r²SCAN gives Na migration by the vacancy mechanism in Ti2N in P42/mnm (on Ti's site, paired with a vacancy of Ti) a transition-state sodium magnetic moment of 0.01 μ_B, a transition-state relaxation volume of 2.3 Å^3 and a minimum Na-N distance at the transition state of 2.16 angstrom.